r2SCAN meta-GGA gives BaOsF6 (R-3m) a max. atomic spin moment ms of 1.210 μ_B. BLYP gives Bi2InFeO6 (R3) a max. atomic spin moment ms of 3.707 μ_B. DFT (PBEsol) gives K2NaMnCl6 (I4/m) a max. atomic spin moment ms of 3.548 μ_B. DFT-LDA predicts that CsInVCl6 (P312) (remark: not the ground state) has a max. atomic spin moment ms of 2.393 μ_B. r2SCAN meta-GGA gives CaVO2 (C2/m) a max. atomic spin moment ms of 2.290 μ_B. r2SCAN meta-GGA predicts that Na2CrF4(0 1 0) surface (P2_1/c) (t_film = 14.0 Å) has a max. atomic spin moment ms of 3.265 μ_B. MS-B86bl predicts that VTaO4 (P2/c) has a max. atomic spin moment ms of 1.844 μ_B. PBEsol+U predicts that SrNi4O8 (R-3m) has a max. atomic spin moment ms of 1.730 μ_B. HLE17 gives M-type GdTaO4 a max. atomic spin moment ms of 6.662 μ_B. r2SCAN meta-GGA gives CrMoF6 (R-3) a max. atomic spin moment ms of 2.631 μ_B. r²SCAN+rVV10 gives CaCoAsO4F (C2/c) a max. atomic spin moment ms of 2.637 μ_B. r²SCAN+D3(BJ)-ATM gives Lu substituting for Ca in CaWO4 (C2/c) (1 in 4) (remark: doubtful: differences from other cells or methods may come from unequal k-meshes, smearings or other settings) a max. atomic spin moment ms of 0.388 μ_B.